{"formula": "NaGe3P3", "sg": "Pmc21", "case": "neutral Ge vacancy (next to 1 Ge and 2 P), 28-atom cell", "xc": "DFT-PBE", "remark": "doubtful: the cell, or its vacuum, may be too small for this result", "mean outward shift of the defect site's first shell of neighbours [Å]": 0.344, "largest shift of a host atom [Å]": 0.747}